First-principles data

wurtzite-type GaN with calcium substituted on 4.17% and germanium on 4.17% of the cation sites, zero pressure, single Ga44Ca2Ge2N48 SQS realization, uniform (no nucleation or domain walls) switching through the layered hexagonal structure / DFT (PBEsol) (remark: the same calculation in r2SCAN+rVV10 missed its lab check; real films switch at far lower fields) / intrinsic coercive field from the path's steepest slope (forward) 39.9 MV/cm / intrinsic coercive field from the path's steepest slope (backward) 40.0 MV/cm
rutile SnO2 (P42/mnm), Cu on Sn's site, charge -1, 2 unpaired electrons, no free-carrier scattering, averaged over directions / HSE06 (partly with r²SCAN force constants) + T-matrix and Boltzmann transport (remark: the same calculation in r2SCAN missed its lab check on dopants that give free carriers; the defect's scattering is probably a little low; leaves out scattering by the defect's spin or reorientation) / threshold defect concentration (lowering the lattice thermal conductivity at 300 K by 10%) 7.1e+19 cm⁻³